Calculated properties

Ti2CuH2 in I4/mmm, #139
functional: DFT-r2SCAN
unscreened plasma energy of free electrons: 3.04 eV
least unscreened plasma energy over polarisations: 2.17 eV
lowest plasmon: 13.18 eV
plasmonic quality −ε1/ε2 at 633 nm: 0.06
sunlight absorbed by an opaque piece: 47 %
daylight through a 10 nm film: 32 %

RbMnMo2O8 in C2/m, #12
functional: DFT-HSE06
sizes of the largest moments within atomic spheres (Mn): 3.29 μB

ZnIn3AsSe4 in P1
functional: r2SCAN+rVV10 shifted to the HSE06 gap
refractive index at 589 nm (nearly perpendicular to the ab plane): 3.04
refractive index at 589 nm (at 9° from a): 3.05
refractive index at 589 nm (nearly perpendicular to the ac plane): 3.10

LaAgSnSe3 in Cmcm, #63
functional: r2SCAN+rVV10
band centre from the valence band top (filled shells, Sn 5s): -5.72 eV
electrons per atom (filled shells, Sn 5p): 1.6
electrons per atom (filled shells, Se 4p): 4.6
band centre from the valence band top (filled shells, Se 4p): -2.23 eV

Na3Dy2AcTe6 in C2/m, #12
functional: r2SCAN+rVV10
electron density of states mass: 1.0 m_e
effective density of conduction states at 300 K: 2.5e+19 per cm³
distance to the next conduction band: 0.32 eV
hole mass: 0.78 m_e
hole density of states mass: 1.3 m_e
effective density of valence states at 300 K: 3.6e+19 per cm³

Y3RhPt2In2Ge in Amm2
functional: DFT-r2SCAN
field gradient Vzz (Rh): -5.79 ×10²¹ V/m²
field gradient's asymmetry (Rh): 0.94
field gradient Vzz (In): 5.27 ×10²¹ V/m²
field gradient's asymmetry (In): 0.62
quadrupole coupling size (In): 98.4 MHz
highest NQR line (In): 15.9 MHz

CsK2MoS4 in Fmm2, #42
functional: r2SCAN+rVV10
electron density of states mass: 2.1 m_e
effective density of conduction states at 300 K: 7.4e+19 per cm³
distance to the next conduction band of its spin: 0.04 eV
hole mass: 7.4 m_e
hole density of states mass: 9.0 m_e
effective density of valence states at 300 K: 6.7e+20 per cm³

Mn2GeSe4 in I-4
functional: r2SCAN+rVV10
net moment: 0.0 μB per atom